Computed values

Task: estimate the LAK with a full core hole on r²SCAN geometries result for an O atom (neighbours Ga at 1.85 Å (which has 4 O), Ga at 1.88 Å (4 O), In at 2.20 Å (6 O)) in amorphous InGaZnO4 of low density (4.75 g/cm³) (defect-free, quenched sample 6, 1 eV broadening, energy scale calibrated to ZnO's measured peak) (remark: such values missed their lab check; a learned potential made the glass).
Answer: E_onset (O K-edge, σ = 0.25 Mb) 532.26 eV, normalized first moment of the O K-edge XAS spectrum over 528–548 eV 538.44 eV, energy of the 1st of 2 peaks in the oxygen K-edge X-ray absorption spectrum 535.5 eV and O K-edge absorption peak energy (2nd of 2 peaks) 539.3 eV